First-principles data

With r2SCAN, we obtain for a (112̄2) slab of ZrTa₄N₆ in P6₃22 an electron work function of 4.02 eV.
Calculations on the (0001) surface of Re3C in R-3c with r2SCAN yield an electron work function of 5.29 eV.